Relaxed structures from a DFT study of PH2 adsorbed on Al/Ru-terminated RuAl(110)

They can include metastable forms and reference structures, such as a clean host or a free molecule. Learned potentials proposed many of the starting structures, and made any amorphous part.

A slab (Al32H2PRu32), relaxed in rev-vdW-DF2 with the first 32 atoms held:
67
Lattice="10.3674 0 0 -3.4558 9.7744 0 0 0 22.5" pbc="T T F"
Ru 0.864 1.222 6
Al 3.456 1.222 6
Ru 6.048 1.222 6
Al 8.639 1.222 6
Al 0 3.665 6
Ru 2.592 3.665 6
Al 5.184 3.665 6
Ru 7.776 3.665 6
Ru -0.864 6.109 6
Al 1.728 6.109 6
Ru 4.32 6.109 6
Al 6.912 6.109 6
Al -1.728 8.553 6
Ru 0.864 8.553 6
Al 3.456 8.553 6
Ru 6.048 8.553 6
Al 0 0 8.116
Ru 2.592 0 8.116
Al 5.184 0 8.116
Ru 7.776 0 8.116
Ru -0.864 2.444 8.116
Al 1.728 2.444 8.116
Ru 4.32 2.444 8.116
Al 6.912 2.444 8.116
Al -1.728 4.887 8.116
Ru 0.864 4.887 8.116
Al 3.456 4.887 8.116
Ru 6.048 4.887 8.116
Ru -2.592 7.331 8.116
Al 0 7.331 8.116
Ru 2.592 7.331 8.116
Al 5.184 7.331 8.116
Ru 0.858 1.223 10.212
Al 3.461 1.218 10.198
Ru 6.05 1.222 10.216
Al 8.636 1.217 10.176
Ru 2.589 3.671 10.211
Al 5.184 3.665 10.219
Ru 7.779 3.66 10.212
Ru -0.858 6.108 10.211
Al 1.732 6.114 10.175
Ru 4.318 6.108 10.215
Al 6.906 6.113 10.198
Al -1.728 8.553 10.219
Ru 0.864 8.551 10.215
Al 3.455 8.552 10.224
Ru 6.047 8.555 10.215
Al 0 3.666 10.28
Ru 2.627 0.017 12.297
Ru 7.827 0.073 12.297
Al 1.74 2.437 12.275
Ru 4.317 2.404 12.297
Ru 6.052 4.926 12.297
Al 8.629 4.896 12.275
Ru 2.538 7.254 12.298
Ru 7.739 7.315 12.297
Al 5.122 7.373 12.346
Al 1.789 9.73 12.346
Ru 9.48 2.411 12.438
Al 6.882 2.488 12.358
Al 3.488 4.842 12.358
Ru 0.89 4.924 12.437
Al -0.053 7.346 12.358
Al -3.404 9.761 12.358
P 0.002 3.668 14.171
H 0.876 3.052 15.12
H -0.869 4.285 15.12

A slab (Al32H2PRu32), relaxed in rev-vdW-DF2 with the first 32 atoms held:
67
Lattice="10.3674 0 0 -3.4558 9.7744 0 0 0 22.5" pbc="T T F"
Ru 0.864 1.222 6
Al 3.456 1.222 6
Ru 6.048 1.222 6
Al 8.639 1.222 6
Al 0 3.665 6
Ru 2.592 3.665 6
Al 5.184 3.665 6
Ru 7.776 3.665 6
Ru -0.864 6.109 6
Al 1.728 6.109 6
Ru 4.32 6.109 6
Al 6.912 6.109 6
Al -1.728 8.553 6
Ru 0.864 8.553 6
Al 3.456 8.553 6
Ru 6.048 8.553 6
Al 0 0 8.116
Ru 2.592 0 8.116
Al 5.184 0 8.116
Ru 7.776 0 8.116
Ru -0.864 2.444 8.116
Al 1.728 2.444 8.116
Ru 4.32 2.444 8.116
Al 6.912 2.444 8.116
Al -1.728 4.887 8.116
Ru 0.864 4.887 8.116
Al 3.456 4.887 8.116
Ru 6.048 4.887 8.116
Ru -2.592 7.331 8.116
Al 0 7.331 8.116
Ru 2.592 7.331 8.116
Al 5.184 7.331 8.116
Al 3.477 1.223 10.204
Ru 6.07 1.206 10.22
Ru 0.889 1.257 10.162
Al 5.189 3.645 10.204
Al -0.006 3.686 10.203
Ru 2.592 3.665 10.209
Ru 7.776 3.665 10.222
Ru -0.886 6.125 10.22
Al 1.707 6.107 10.204
Ru 4.295 6.074 10.162
Ru 0.864 8.553 10.221
Ru 6.048 8.553 10.211
Al 8.645 1.212 10.251
Al 6.906 6.118 10.251
Al -1.738 8.554 10.251
Al 3.466 8.551 10.251
Al 0.119 0.17 12.205
Al 5.064 7.161 12.205
Ru 2.671 0.043 12.307
Ru 4.35 2.424 12.307
Al 6.966 2.351 12.342
Ru -0.848 2.534 12.306
Al 1.749 2.47 12.337
Ru 6.032 4.797 12.307
Ru 0.833 4.907 12.307
Al 3.435 4.861 12.337
Al 8.584 4.98 12.342
Al -0.105 7.35 12.342
Ru 2.513 7.288 12.307
Al 1.833 9.756 12.342
Ru 7.604 7.452 12.467
Ru 4.491 9.654 12.468
P 6.047 8.553 14.061
H 5.432 7.681 15.014
H 6.663 9.426 15.013
